| Formula | Symmetry | System | Functional | Result |
|---|---|---|---|---|
| Sc6Se3Si2Sn | C2/m | - | r²SCAN | mean interband ε″ (800–2500 nm) 18 |
| CoFe3Zr2 | R-3m | - | r²SCAN | wavelength of the reflectance dip 450 nm; reflectance R(λ_dip) 51 % |
| Np3O12PaTl4 | R-3 | recoil-free γ-ray resonance absorption by neptunium-237 | r²SCAN | Np IS vs. NpAl2 -33 mm/s |
| AuSe3SrY | Cmcm | - | r2SCAN+rVV10 | average QTAIM charge of Sr 1.53 e; average QTAIM charge of Y 1.96 e; average QTAIM charge of Au -0.28 e; average QTAIM charge of Se -1.07 e |
| C4H10Bi | P21/c | - | r2SCAN+rVV10 | C46 0.6 GPa |
| CaCrCuSe3 | P2_1/m | - | r²SCAN | volume 20.5 Å³/atom |
| Cl6H2Pu | C2/c | - | r2SCAN+rVV10 | mean energy of the filled chlorine 3p states measured from the valence band edge -1.73 eV |
| MgNiO12P4 | C2/c | - | HSE06 | computed electronic band gap 6.10 eV |